Computed values

When MnTl2SiTe4 in No. 121 is calculated with DFT (LDA), the magnetic moment is 0.00 μB per atom.
We ran HSE12 on Co8W3Mn in No. 115 (constrained to the NbW3Co8 lattice) and found that its magnetic moment is 1.68 μB per atom.
When MnFeNi4Ga2 in P4/mmm (+2% uniaxial strain along [001]) is calculated with DFT (r2SCAN), the magnetic moment is 1.11 μB per atom.
When MnPt7 in Cmmm is calculated with optPBE-vdW, the magnetic moment is 0.54 μB per atom.
When CoAu7 in No. 225 (constrained to the Ir7Co lattice) is calculated with HLE17, the magnetic moment is 0.19 μB per atom.
We ran DFT (r2SCAN) on Co12La in No. 139 and found that its magnetic moment is 1.59 μB per atom.
We ran DFT-PBEsol on Fe6TiGe4Si2 in No. 191 (uniaxial strain ∥ [1-100]: +3%, transverse dimensions constant) (remark: doubtful) and found that its magnetic moment is 0.00 μB per atom.
We ran DFT-PBEsol on Fe6Co2PdNi in P4mm and found that its magnetic moment is 2.06 μB per atom.
We ran hybrid DFT (HSE06) on CuAu3Re in No. 15 and found that its magnetic moment is 0.51 μB per atom.
We ran hybrid DFT (HSE06) on VCsAs2O7 in No. 5 (+3% (010) biaxial strain) and found that its magnetic moment is 0.18 μB per atom.
When NiFe2 in No. 164 is calculated with DFT-PBEsol, the magnetic moment is 1.97 μB per atom.
When Ga3Co4Mn in No. 47 (+2.4% (100) biaxial strain, out-of-plane dimension fixed) is calculated with DFT (r2SCAN) (remark: doubtful), the magnetic moment is 0.64 μB per atom.
We ran LDA (VWN) on Co2TiSc in No. 123 and found that its magnetic moment is 0.00 μB per atom.
We ran LDA+SOC on CoPd3 in Cmmm and found that its magnetic moment is 0.73 μB per atom. In the lab, CoPd3 (phase not stated) shows a saturation moment per atom of 0.85 μB (extrapolated to 0 K and infinite field, magnetic induction).
We ran r2SCAN+rVV10 on HfReSe4 in No. 65 and found that its magnetic moment is 0.30 μB per atom.
When infinite-layer NiLaO2 (+1.6% strain applied along the [001] axis) is calculated with HISS, the magnetic moment is 0.25 μB per atom.
When CoGaF6 in No. 148 is calculated with DFT (LDA), the magnetic moment is 0.50 μB per atom.
When CoAuNa2O4 in No. 6 (at 6 GPa) is calculated with DFT-PBEsol, the magnetic moment is 0.00 μB per atom.
When Ni3V2 in No. 63 is calculated with PBEsol+SOC, the magnetic moment is 0.28 μB per atom.
We ran DFT (LDA) on Al5Ni2Mn in No. 139 and found that its magnetic moment is 0.28 μB per atom.
We ran DFT (LDA) on Cr2FeSrO8 in No. 164 (+1% strain applied along the [11-20] axis) and found that its magnetic moment is 0.33 μB per atom.
When Ag14RuCo in No. 65 is calculated with hybrid DFT (HSE06), the magnetic moment is 0.23 μB per atom.
When Li2MgCuF6 in P4/mmm is calculated with rev-vdW-DF2, the magnetic moment is 0.09 μB per atom.
We ran DFT-PBEsol on Fe2WCSn in P4/mmm (+2% biaxial strain in the (001) plane, other dimensions held) and found that its magnetic moment is 0.73 μB per atom.
When Ni3Pd2Fe2 in No. 12 is calculated with DFT-PBEsol, the magnetic moment is 1.17 μB per atom.
When Pt5Fe in No. 65 (magnetic moments reversed on every other (010) plane) is calculated with DFT (r2SCAN), the magnetic moment is 0.00 μB per atom.
We ran hybrid DFT (HSE06) on ZrCrSi4C6 in Pmm2 and found that its magnetic moment is 0.16 μB per atom.
We ran DFT (r2SCAN) on Tl2FeSe2 in Ibam (on the lattice of K2FeSe2) and found that its magnetic moment is 0.80 μB per atom.
When CoNiSi in P63/mmc (on the lattice of CoPdSi) is calculated with DFT-PBEsol, the magnetic moment is 0.00 μB per atom.
We ran r2SCAN+rVV10 on VTi2Se6 in No. 12 and found that its magnetic moment is 0.15 μB per atom.
We ran rSCAN on SrMnHgGa2 in P4/mmm and found that its magnetic moment is 0.30 μB per atom.
We ran DFT (r2SCAN) on FePd5 in P4/mmm and found that its magnetic moment is 0.79 μB per atom.